DFT results

Ca$_{2}$Ni$_{15}$Cu$_{2}$ in R$\bar{3}$m
functional: r2SCAN + SOC
magnetic anisotropy constant: 0.42 MJ/m³
magnetic anisotropy energy: 0.042 meV per magnetic atom
magnetic anisotropy field: 2.5 T
magnetic hardness parameter: 1.69
bound on the energy product: 37 kJ/m³